Simulation summary

formula & symmetry & system & experiment & functional & remark & calculated electronic band gap [eV] \\
\hline
Ag₂Cu₂Ac₄O₄SeS₃ & Fmm2, orthorhombic & - & - & HSE06 hybrid DFT & - & 2.4 \\
Sr₄Ba₅ & I4/mmm, tetragonal & - & - & HISS & - & 0.0 \\
Mo2IrNiGe2 & P-4m2 & - & - & HSEsol & - & 0.0 \\
KAsF₆ (potassium hexafluoroarsenate) & C2/m, monoclinic & - & - & HSE12 & - & 9.0 \\
Be₂MgTe₃ (010) & Cc, monoclinic & 18.9 Å slab & - & HSE06 hybrid DFT & - & 2.7 \\
NiHf₂ & I4/mcm, tetragonal & - & band gap = 0 eV (C16, a metal, no gap) & HSE06 hybrid DFT & - & 0.0 \\
Ag2GaBS4 & I-4 & (100) surface, 13.7 Å film & - & HSE06 hybrid DFT & - & 2.2 \\
Pd6Cu2Ge & P-62m & (10-10) surface, 6.3 Å film & - & DFT (PBEsol) & - & 0.0 \\
YRuSb2 & P4/nmm & - & - & HSE06 hybrid DFT & - & 0.0 \\
AlZnAuSc & - & (110) surface slab, ≈9-Å-thick layer & - & HISS+SOC & - & 0.0 \\
Au₆La₅Sr & Cmmm, orthorhombic & - & - & HISS & - & 0.0 \\
InZn₂La₂ (100) & P4/mbm, tetragonal & 7.2 Å slab & - & r2SCAN meta-GGA & - & 0.0 \\
TlGd₂ & P6₃/mmc, hexagonal & - & - & HSE06 hybrid DFT & - & 0.0 \\
ordered InP₀.₅As₀.₅ (010) & Pmc2₁, orthorhombic & 14.6 Å slab & - & HLE17 & - & 0.9 \\
Ni₃Co₂ (110) & I4/mmm, tetragonal & 3.4 Å slab & - & HSEsol & - & 0.0 \\
AlSiP₃ (100) & Pnma, orthorhombic & 11.7 Å slab & - & SCAN & doubtful: the cells may differ in a second way, such as a distortion that only some of them made, so their differences needn't come from the stated change & 0.3 \\